Cl-modified Si(100) (10.2 Cl atoms/nm² added to the clean p(2×2) buckled-dimer surface), recoil ejection of Si from the surface, kick along the outward normal to the Si atom and not to its ligands, which has 1 Si-Si and 3 Si-Cl bonds to the surface or its ligands and lies 1.03 Å below the highest atom, 1.18 nm² cell at 0 K, one trajectory after a recoil of 4.316 eV, the departing fragment being the kicked atoms with any ligands that hung on them, less any that have broken away
functional: r²SCAN molecular dynamics
greatest force pulling the departing fragment back: 1.13 eV/Å
rise of the departing fragment at the greatest force: 0.09 Å

amorphous HfO<sub>2</sub> (6.7 OH per nm²) after substitution of Cl for OH at 6.7 per nm², recoil ejection of HfCl from the surface, 15.26 eV recoil of HfCl as a whole along the outward surface normal, 2 Hf-O and 3 Hf-Cl bonds to the surface, Hf 2.37 Å below the highest atom, 1.19 nm² cell, 0 K, single trajectory, departing fragment = kicked atoms plus any ligands still attached, minus any atoms that broke away
functional: r²SCAN molecular dynamics
remark: a learned potential made the glass
greatest force pulling the departing fragment back: 7.29 eV/Å
rise of the departing fragment at the greatest force: 1.34 Å

Si<sub>0.5</sub>Ge<sub>0.5</sub>(100):OH,H with OH at the Si and H at the Ge of each dimer, alternating sides of the row, recoil ejection of GeH from the surface, kick along the outward normal to the group GeH as a whole, which has 2 Ge-Ge and 1 Ge-Si bonds to the surface and whose Ge lies 2.09 Å below the highest atom, 1.22 nm² cell at 0 K, one trajectory after a recoil of 8.068 eV, the departing fragment being the kicked atoms with any ligands that hung on them, less any that have broken away
functional: r²SCAN molecular dynamics
greatest force pulling the departing fragment back: 4.08 eV/Å
rise of the departing fragment at the greatest force: 1.07 Å